RbAgCrO<sub>4</sub> (P31c, trigonal) / r2SCAN shifted to the HSE06 gap / refractive index n (λ → ∞) 1.97 / electronic dielectric constant 3.90 / index of refraction at 589 nm 2.08 / long-wavelength birefringence 0.039 / birefringence value (Δn) at λ = 589 nm 0.069 / Abbe value 12
ZnNi<sub>4</sub>O<sub>5</sub> (Immm, orthorhombic) / r2SCAN+U shifted to the HSE06 gap / refractive index n (λ → ∞) 2.16 / electronic dielectric constant 4.69 / index of refraction at 589 nm 2.23 / long-wavelength birefringence 0.009 / birefringence value (Δn) at λ = 589 nm 0.011 / Abbe value 25
Sr<sub>2</sub>MnSnSe<sub>5</sub> (Cmc2<sub>1</sub>, orthorhombic) / r2SCAN+rVV10 shifted to the HSE06 gap / refractive index n (λ → ∞) 2.88 / electronic dielectric constant 8.28 / index of refraction at 589 nm 3.03 / long-wavelength birefringence 0.091 / birefringence value (Δn) at λ = 589 nm 0.317 / direct absorption edge (α = 1 μm⁻¹) 0.76 eV
C<sub>22</sub>H<sub>36</sub>CuN<sub>6</sub>O<sub>12</sub> (P-1, triclinic) / r2SCAN+rVV10 shifted to the HSE06 gap / refractive index n (λ → ∞) 1.64 / electronic dielectric constant 2.68 / index of refraction at 589 nm 1.66 / long-wavelength birefringence 0.244 / birefringence value (Δn) at λ = 589 nm 0.263 / Abbe value 44
Ba<sub>2</sub>LaPaO<sub>6</sub> (P2<sub>1</sub>/c, monoclinic) / r2SCAN shifted to the HSE06 gap with spin–orbit coupling / refractive index n (λ → ∞) 1.93 / electronic dielectric constant 3.72 / index of refraction at 589 nm 1.96 / long-wavelength birefringence 0.018 / birefringence value (Δn) at λ = 589 nm 0.019 / Abbe value 44
C<sub>14</sub>H<sub>8</sub>Br<sub>2</sub> (C2/c, monoclinic) / r2SCAN+rVV10 shifted to the HSE06 gap / refractive index n (λ → ∞) 2.01 / electronic dielectric constant 4.04 / index of refraction at 589 nm 2.12 / long-wavelength birefringence 0.670 / birefringence value (Δn) at λ = 589 nm 0.821 / Abbe value 11
TlH<sub>2</sub>PO<sub>4</sub> (P-1, triclinic) / r2SCAN shifted to the HSE06 gap / refractive index n (λ → ∞) 1.72 / electronic dielectric constant 2.96 / index of refraction at 589 nm 1.75 / long-wavelength birefringence 0.011 / birefringence value (Δn) at λ = 589 nm 0.013 / Abbe value 40
BaPbBr<sub>4</sub> (P4/mmm, tetragonal) / r2SCAN+rVV10 shifted to the HSE06 gap / refractive index n (λ → ∞) 2.03 / electronic dielectric constant 4.11 / index of refraction at 589 nm 2.10 / long-wavelength birefringence 0.009 / birefringence value (Δn) at λ = 589 nm 0.013 / Abbe value 19
ordered BaTe<sub>0.5</sub>Se<sub>2.5</sub> (Cm, monoclinic) / r2SCAN+rVV10 shifted to the HSE06 gap / refractive index n (λ → ∞) 3.44 / electronic dielectric constant 11.8 / index of refraction at 589 nm 2.95 / long-wavelength birefringence 1.740 / birefringence value (Δn) at λ = 589 nm 0.968 / direct absorption edge (α = 1 μm⁻¹) 1.07 eV
ScTaCo<sub>2</sub>Bi<sub>2</sub> (Pmn2<sub>1</sub>, orthorhombic) / r2SCAN shifted to the HSE06 gap / refractive index n (λ → ∞) 4.29 / electronic dielectric constant 18.4 / index of refraction at 589 nm 5.91 / long-wavelength birefringence 0.037 / birefringence value (Δn) at λ = 589 nm 0.393 / direct absorption edge (α = 1 μm⁻¹) 1.60 eV
EuFeP<sub>2</sub>O<sub>7</sub> (P-1, triclinic) / r2SCAN+U shifted to the HSE06 gap / refractive index n (λ → ∞) 1.78 / electronic dielectric constant 3.16 / index of refraction at 589 nm 1.98 / long-wavelength birefringence 0.096 / birefringence value (Δn) at λ = 589 nm 0.396 / direct absorption edge (α = 1 μm⁻¹) 2.27 eV
CaZnGeO<sub>4</sub> (Cmcm, orthorhombic) / r2SCAN shifted to the HSE06 gap / refractive index n (λ → ∞) 1.78 / electronic dielectric constant 3.19 / index of refraction at 589 nm 1.81 / long-wavelength birefringence 0.064 / birefringence value (Δn) at λ = 589 nm 0.068 / Abbe value 41